Crystal; Case; Theory; Remark; Initial-state O 1s binding-energy shift (relative to its element's mean in the defect-free film) [eV]; Initial-state O 1s binding-energy shift (relative to the same atom without the defect) [eV]
a-InGaZnO₄ obtained at a quenching rate of 270 K ps⁻¹; "O atom (bonded to 2 In and 1 Ga; 2.39 Å from the defect) at an O vacancy (charge 0; the missing O was bonded to 3 In and 1 Ga; nearest metals In at 1.5 Å, In at 2.1 Å, In at 2.4 Å, Ga at 2.8 Å and In at 3.7 Å)"; DFT-r2SCAN; "not checked against measurements; a learned potential made the glass; with the core hole its sign may differ"; 0.43; 0.20